First-principles data

We ran hybrid DFT (HSE06) on an interstitial N2 molecule in amorphous InGaZnO4 of low density (4.75 g/cm³) (Fermi level at the conduction band minimum, against N2 gas) (remark: a learned potential made the glass; not checked against measurements; without dispersion) and found that its standard deviation of the defect formation energy over void-adjacent sites (q = 0) is 0.05 eV.
We ran DFT (r2SCAN) on a F interstitial (Fᵢ) in tetragonal zirconia and found that its Bader charge on F for defect charge state q = +3 is -0.78 e, its Bader charge on F for defect charge state q = +1 is -0.79 e and its Bader charge on F for defect charge state q = -1 is -0.81 e.
We ran r2SCAN ΔSCF on the Ge–vacancy complex (Ge_Si–Vac_O) in low quartz (silica) (charge +2, atom: O with 1 Si at 1.68 Å and 1 Ge at 1.69 Å, 1.7 Å from the defect) (remark: such values missed their lab check) and found that its screening contribution to the O 1s binding-energy shift with respect to the pristine crystal is -0.66 eV.
When the C–vacancy complex (C_O–Vac_O) in polar orthorhombic hafnium oxide in Pca2₁ (charge -1, spin 1/2, on the O site with 3 Hf at a mean 2.10 Å and the O site with 4 Hf at a mean 2.18 Å, about C1 symmetry, nucleus: Hf with 5 O at 2.09 to 2.22 Å and 1 C at 2.10 Å, 3.91 Å from the atom with the most spin) is calculated with DD-PBE0 on HSE06 geometries (remark: hardly checked against measurements for such a metal; this charge is never the stable one; the electron may be partly the host's own; the orbital term is left out, and may be large; the isotropic part lacks core polarization), the Hf-177 isotropic HFCC is 23.4 MHz and the dipolar ¹⁷⁷Hf hyperfine coupling constant T (A∥ = a_iso + 2T) is 5.59 MHz.
We ran DFT (r2SCAN) on an O atom (bonded to 3 In and 1 Ga; 2.50 Å from the defect) at an O vacancy (charge +2; the missing O was bonded to 4 In; nearest metals In at 2.2 Å, In at 2.2 Å, In at 2.7 Å, In at 3.4 Å and In at 3.7 Å) in amorphous oxide with a metal composition of In:Ga:Zn = 4:1:1 (remark: not checked against measurements; a learned potential made the glass; includes a lasting rearrangement of the glass; without the cell's charged background, about 0.2 eV higher per unit of positive charge; with the core hole its sign may differ) and found that its O 1s BE shift (initial state only) vs. mean O BE of the defect-free film is 0.45 eV and its O 1s binding energy shift without final-state effects, relative to the same atom in the absence of the defect is 0.29 eV.
We ran HSE06 ΔSCF on r2SCAN geometries on an O atom (neighbours Ga at 1.81 Å (which has 4 O), Zn at 1.92 Å (4 O), Zn at 1.94 Å (4 O)) in amorphous GaZnO_x (Ga/Zn = 1/2) (pristine structure from quench run 1) (remark: not checked against measurements; a learned potential made the glass) and found that its O 1s core-level shift (CLS) from the mean O binding energy in the pristine film is -0.81 eV.
We ran HSE06-D3(BJ)//r2SCAN+rVV10 on the reaction SiH2* → Si* + H2(g) (elimination from an adsorbed fragment; the group's H leaves with one of its own H atoms) bridging neighbouring atoms of two dimers in one row (Ge and Ge) on Si(001) 2×1 surface with the first layer replaced by Ge, without co-adsorbates (2.36 nm² surface cell) (remark: not checked against measurements; the reference surface relaxed to a lower form) and found that its energy of reaction to the separated products is 1.10 eV, its reaction energy to the adsorbed products, before desorption is 1.07 eV and its energy of desorption of the gaseous product is 0.03 eV.
When Rh replacing Ga (Rh_Ga) in monoclinic gallium oxide (4i site, CN = 6 (O), mean d = 2.00 Å) is calculated with DD-RSH-CAM (remark: less sure for a partly filled d or f shell; the carriers may be the host's own; a charge may not be stable; the host's gap may be too wide), the (+/2+) CTL above the VBM is 1.11 eV and the (+/2+) CTL below the CBM is 4.63 eV.
We ran DFT (r2SCAN) on HfO₂ in the polar orthorhombic Pca2_1 structure with Al replacing 6.25% and Y replacing 6.25% of the cations, charge-balanced by vacancies on 3.12% of the O sites (zero stress, one Hf₂₈Al₂Y₂O₆₂ SQS supercell, coherent switching, oxygen moving across the cation planes, Pbcm pathway) (remark: not checked against measurements; the polar phase is strongly distorted) and found that its energy barrier for polarization reversal is 174.1 meV per formula unit, its E_reversed − E_initial (dopants fixed in place) is 19.1 meV per formula unit and its spontaneous polarization Ps (half the switched charge along c) is 84.9 μC/cm2.
We ran PBE0-D3(BJ) on the gas-phase reaction TiCpCl3 → TiCl3 + Cp (remark: not checked against measurements) and found that its BDE_298 is 301.6 kJ/mol and its reaction entropy at a temperature of 298 K and a pressure of 1 bar is 219 J/(mol K).
We ran scalar-relativistic r2SCAN on an isolated O⁰–Kr⁰ atom pair (lowest-energy electronic state found) and found that its highest occupied orbital eigenvalue εH at 1 Å is -5.30 eV, its highest occupied orbital eigenvalue εH at 1.1 Å is -5.58 eV, its highest occupied orbital eigenvalue εH at 1.2 Å is -5.82 eV, its highest occupied orbital eigenvalue εH at 1.3 Å is -6.02 eV, its highest occupied orbital eigenvalue εH at 1.4 Å is -6.15 eV and its highest occupied orbital eigenvalue εH at 1.5 Å is -6.24 eV.
We ran DFT (r2SCAN) on a single F-for-O substitution in an amorphous oxide with cation composition In:Ga:Zn = 4:2:3 (oxygen site, original nearest neighbors: Ga 1.80 Å, Zn 1.89 Å, In 2.14 Å) (remark: a learned potential made the glass; not checked against measurements; one site in one model) and found that its ΔE_rxn of O vacancy filling (½F₂ reference, charge 0 → +1, EF = EC, negative when favored) is -4.43 eV and its ΔE_rxn of O vacancy filling (½F₂ reference, charge +2 → +1, EF = EC, negative when favored) is -3.94 eV.
When the reaction H2 → H* + H* on pristine Pt(111) (1.07 nm² slab cell, gas phase at 10 Pa) is calculated with transition-state theory on r2SCAN+rVV10 (remark: this method missed its lab check on barriers; assumes that the H is carried off; its electronic state is in doubt; no saddle was found), the log10 of the site-normalised net rate (s⁻¹) at 150 °C, parallel reactions not considered is 5.3, the log10 of the site-normalised net rate (s⁻¹) at 250 °C, parallel reactions not considered is 5.2, the log10 of the site-normalised net rate (s⁻¹) at 350 °C, parallel reactions not considered is 5.2 and the log10 of the site-normalised net rate (s⁻¹) at 450 °C, parallel reactions not considered is 5.1.
We ran HSE06 (partly with r2SCAN force constants) + T-matrix and Boltzmann transport on Pt replacing Al (Pt_Al) in aluminum nitride (orientationally averaged, 1×10²⁰ cm⁻³ defects in the -3 charge state, Pt displaced from the lattice site on relaxation, without phonon–carrier scattering) (remark: the same calculation in r2SCAN missed its lab check on dopants that give free carriers; the defect's scattering is probably a little low) and found that its lattice thermal conductivity reduction at room temperature is 77 % and its Δ(1/κ) at room temperature is 9.9 m K/kW.
We ran optB88-vdW//rev-vdW-DF2 on the reaction Al(CH3)ClI* → Al(CH3)Cl* + I* on Al-terminated γ-TiAl(110) (remark: the same calculation in rev-vdW-DF2 missed its lab check; the top lies below the separated reactants or products) and found that its reaction barrier measured from the adsorbed reactant is 0.03 eV and its transition-state level on the energy profile, with the gas-phase reactant as zero is -1.79 eV.
We ran ωB97M-V/C-PCM//B3LYP-D4 on aqueous-phase Si–N bond scission by F⁻/NH₄⁺ in the SiN_x model cluster Si(OH)₃-N(SiH₃)₂ (3 additional explicit water molecules, 1 M preassociated etchant, associative pathway) (remark: this method missed its lab check; ωB97M-V's Si-N barriers are far below those from measured etch rates) and found that its Gibbs free energy barrier at 25 °C (largest rise from the reactants or any preceding minimum) is 53.8 kJ/mol and its log₁₀(k_TST/s⁻¹) per bond (25 °C, [preassociated etchant] = 1 M) is 3.4.